{"compound": "Au3 Cs1 Te2", "space_group": "P-3m1", "method": "MS2", "hole effective mass (harmonic mean over directions) [m₀]": 0.922}
{"compound": "TaV2CN2", "space_group": "Cm", "method": "PBEsol", "lowest q = 0 optical phonon frequency ν_opt (minus sign if imaginary) [cm⁻¹]": 215.9, "e-ph coupling constant": 0.375, "300 K electron mean free path [nm]": 3.800}
{"compound": "Mn1 S4 Sn1", "space_group": "P2/m", "method": "MS-PBEl", "magnetization M [Bohr magnetons per atom]": 0.50}
{"compound": "IrNi3", "space_group": "Pm-3m", "method": "RPA@r²SCAN", "ΔHf [eV atom⁻¹]": 0.08}
{"compound": "Ca1 Ga2 Ge1 Pd1", "space_group": "I4mm", "method": "SOGGA11", "density of states within about 0.2 eV of the Fermi energy [states/eV per atom]": 0.349}
{"compound": "Al3 Cu3 S5 Se1", "space_group": "P31m", "method": "SOGGA", "ΔHf [eV atom⁻¹]": -0.61}
{"compound": "ordered HgS0.25Se0.25Te0.5", "space_group": "R3m", "system": "with the lattice vectors of Cd4SSeTe2", "method": "HSE06", "density of states within about 0.2 eV of the Fermi energy [states/eV per atom]": 0.033}
{"compound": "zinc-blende CdSe", "space_group": "F-43m", "system": "-0.8% uniaxial strain along [111]", "experiment": "unstrained CdSe (zincblende, F-43m): band gap = 1.7 eV (300 K)", "method": "AM05", "calculated Eg [eV]": 0.66}
{"compound": "CaSiP2", "space_group": "I-42d", "method": "HSE06", "calculated Eg [eV]": 2.08}
{"compound": "Cd1 S2 Se1 Zn2", "space_group": "C222", "system": "+0.5% isotropic strain within the (001) plane", "method": "HSE06", "remark": "without LO-TO splitting", "highest Γ-point phonon frequency [cm⁻¹]": 315}
{"compound": "Ba1 Ni2 P2", "space_group": "I4/mmm", "system": "+3.6% isotropic strain within the (001) plane", "method": "r²SCAN", "density of states within about 0.2 eV of the Fermi energy [states/eV per atom]": 0.654, "strain energy [meV/atom]": 16.93, "direction-averaged in-plane stress σip (positive for tension) [GPa]": 4.294}
{"compound": "Au2 Ga1 Mn1", "space_group": "Fm-3m", "system": "uniaxial strain ε = +1.2% along [110]", "method": "r²SCAN", "magnetization M [Bohr magnetons per atom]": 1.04}
{"compound": "Be1 Cd1 H1 P1", "space_group": "P3m1", "method": "HSEsol", "remark": "without LO-TO splitting", "highest Γ-point phonon frequency [cm⁻¹]": 1352}
{"compound": "ordered HgS0.5Se0.5", "space_group": "Pmc2_1", "method": "PET-OMat-S+D3(BJ) (machine-learned potential)", "cell volume per atom [Å3/atom]": 27.7}
{"compound": "O2 Te1", "space_group": "C2", "experiment": "O2 Te1 (α (paratellurite), P41212): density = 6 g/cm³ (single crystal)", "method": "PBEsol", "b-axis lattice constant [Å]": 4.756, "unit cell dimension c [Å]": 5.368, "mass density [g cm⁻³]": 5.838, "⟨dNN⟩ [Å]": 1.921, "conventional unit-cell parameter β [°]": 95.06}
{"compound": "AgSn2Bi3", "space_group": "Cc", "method": "PBEsol", "ΔHf [eV atom⁻¹]": 0.17}
{"compound": "Be3 Hg1 S3 Se1", "space_group": "P3m1", "method": "PBEsol", "lowest q = 0 optical phonon frequency ν_opt (minus sign if imaginary) [cm⁻¹]": 38.99}
{"compound": "Al2 Cu1 Pt1", "space_group": "I-4m2", "method": "vdW-DF", "ΔHf [eV atom⁻¹]": -0.58}
{"compound": "Ti3 W1 Zr2", "space_group": "R-3m", "method": "HSE06", "lowest q = 0 optical phonon frequency ν_opt (minus sign if imaginary) [cm⁻¹]": -82.64}
{"compound": "C2 Ga2 V3 W1", "space_group": "P3m1", "method": "AM05+SOC", "density of states within about 0.2 eV of the Fermi energy [states/eV per atom]": 0.566}
{"compound": "Hf1 Sc1 Si1", "space_group": "Ima2", "method": "PBEsol", "cell volume per atom [Å3/atom]": 18.7}
{"compound": "In5 Ru1 Y1", "space_group": "P4/mmm", "method": "HSE06", "cell volume per atom [Å3/atom]": 22.8}
{"compound": "GaAl2As3", "space_group": "Immm", "method": "PET-OMAD-S (machine-learned potential)", "polycrystalline shear modulus in the Voigt-Reuss-Hill approximation [GPa]": 26.49, "isotropic Young's modulus in the Voigt–Reuss–Hill (VRH) scheme [GPa]": 71.36, "Poisson's ratio (Voigt–Reuss–Hill average)": 0.347, "speed of sound (longitudinal, polycrystalline) [km/s]": 4.628, "polycrystalline shear wave velocity [km/s]": 2.241, "Debye characteristic temperature from elastic data [K]": 284.6}
{"compound": "Rb1 Sb1 Sr1", "space_group": "P4/nmm", "system": "with the lattice vectors of RbSrAs", "method": "DD-RSH-CAM", "calculated Eg [eV]": 2.48}